Simulation summary

tetragonal Mg4RhAg in No. 123, Cu on the Ag site (Cu_Ag), sublattice concentration 1/4 by DFT-PBEsol (remark: doubtful) → density of states within about 0.4 eV of the Fermi level 0.302 states/eV per atom
cubic FeCo7 in No. 225, neutral vacancy on the Fe sublattice (V_Fe), supercell size: 32 atoms by DFT-PBEsol → density of states within about 0.4 eV of the Fermi level 1.156 states/eV per atom, spin polarisation near the Fermi level -55.26 %, net spin moment of the cell 53.48 μB, largest spin moment on one atom 2.574 μB